Sc4InSnC2 (space group P-6m2), La replacing Sc (site 1 of 2), 1 out of 16 by r²SCAN+D3(BJ)-ATM+SOC => substitution energy 1.85 eV
Co3Ga3Ge (space group R-3m), neutral Ga monovacancy, cell size N_atoms = 28 by DFT-PBEsol => mean density of states in a window of roughly ±0.4 eV centred on E_F 0.600 states/eV per atom, spin polarization around the Fermi energy -0.40 %, total spin moment m_s of the cell 3.674 Bohr magnetons, maximum atom-resolved spin moment 0.345 Bohr magnetons
TiIn2 (space group Cmmm), (010) facet, 13.1-Å-thick slab by BEEF-vdW => electron work function 4.09 eV
Zr3Te2 (space group I4/mmm) by r²SCAN+D3(BJ) => lattice parameter a 3.747 Å, cell parameter along the c axis 18.08 Å
Hg2ZnS3 (space group Cmc21), (010) facet, 7.0-Å-thick slab by HSEsol (remark: doubtful: it includes the strain energy of another functional's geometry) => surface formation energy 0.29 J/m²
VPt (space group P4/mmm), (101) facet, 15.4-Å-thick slab by r²SCAN+D3(BJ)-ATM => electron work function 5.06 eV
KNa2BiBr6 (space group R3), neutral Na monovacancy (site 2 of 2), 30-atom simulation cell, with respect to the elemental phases by MACE-MPA-0 (machine-learned potential) => ΔE_f 2.99 eV
WCr3 (space group Fm-3m) by PBEsol+SOC => mean density of states in a window of roughly ±0.2 eV centred on E_F 0.671 states/eV per atom